Simulation summary

r2SCAN-D4//ωB97X-D3(BJ) predicts that the gas-phase dissociative electron attachment e⁻ + TiCpH → TiCp⁻ + H (remark: not checked against measurements; a ground state's spin is unsure; an electronic state is unsure) has a thermochemical threshold energy at 0 K of 2.69 eV.
optB88-vdW//r2SCAN+rVV10 predicts that the reaction [C5H7O2]* + Zr(NMe2)4 → NMe2* + [C5H7O2]Zr(NMe2)3* (Zr(NMe2)4 = tetrakis(dimethylamido)zirconium) at a full inhibitor layer of acetylacetone (enol) (bound by Hacac → C5H7O2* + ½ H2; 2.7 per nm²) on bare Cu(111) (1.48 nm² cell) (remark: not checked against measurements; from a constrained structure, not a true saddle) has a transition-state energy (relative to the separated reactants) of -0.56 eV and an activation barrier (from the adsorbed state) of 0.34 eV.
rev-vdW-DF2 predicts that the reaction MoCp2* + O* → Mo(cyclo[CCHCHCHCH])(Cp)* + OH* on Mo(111) has a C-H distance in the transition state (breaking bond) of 1.43 Å, a H-O distance in the transition state (forming bond) of 1.24 Å, a magnitude of the transition state's imaginary frequency (rigid slab) of 1372 cm-1, a net Bader charge on the adsorbate in the transition state of -2.17 e and a zero-point correction to the forward barrier of -0.15 eV.
PBEsol on HSE06 geometries gives P on Si's site next to a vacancy of Si in 4H-SiC (space group P63mc) (4H polytype, charge 0, spin 3/2, on the hexagonal site of Si and the quasi-cubic site of Si, about Cs symmetry, nucleus: Si with 4 C at 1.84 to 1.90 Å, 3.71 Å from the atom with the most spin, mean of 2 alike) (remark: the isotropic part lacks core polarization) an isotropic ²⁹Si hyperfine coupling a of 7.15 MHz and an axial ²⁹Si hyperfine coupling b (A∥ = a + 2b) of -0.22 MHz.
r2SCAN-D4/SMD//B3LYP-D4 predicts that OH⁻-mediated Y–O bond scission in the Y2O3 model cluster Y(OH)F(H2O)-OY(OH)2(H2O) in water (hydrolysis reaction, 3 additional explicit waters, etchant concentration 1 mol/L) (remark: this method missed its lab check; the metal has fewer neighbors than in many solids, so may react far more easily than its film; the metal may hold too few waters; ωB97M-V's barriers on metals are below measured ones; forms with a further bridge, which can be much lower, were left out) has a Gibbs energy barrier at 25 °C (largest rise from the reactants or any minimum reached first) of 34.3 kJ/mol and a log10 of the Eyring rate per bond in s⁻¹ (25 °C, 1 mol/L of etchant) of 6.8.
RPBE//r2SCAN+rVV10 predicts that the reaction O(surface) + F2(g) → 2 F(surface) + 1/2 O2(g) on α-cristobalite SiO2(101) precovered with 4.9 F/nm², with 1.8 O/nm² each then replaced by 2 F (1.63 nm² slab cell) (remark: not checked against measurements) has a mean reaction energy (from zero up to this coverage) of -3.54 eV.
B2GP-PLYP-D3(BJ)//ωB97X-D3(BJ) predicts that the gas-phase dissociative electron attachment e⁻ + CNMe → CH2NC⁻ + H (parent molecule: methyl isocyanide) (remark: not checked against measurements) has a thermochemical threshold energy at 0 K of 2.92 eV.
scalar-relativistic CCSD(T) gives the Mo + Hf system (two neutral atoms in free space) (lowest-lying state found, central collision (b = 0), energy in the centre-of-mass frame) (remark: not checked against measurements; lacks spin-orbit coupling, which matters here; less sure, as one determinant describes the pair poorly) a distance of closest approach (at 1 eV) of 1.758 Å and a distance of closest approach (at 3 eV) of 1.687 Å.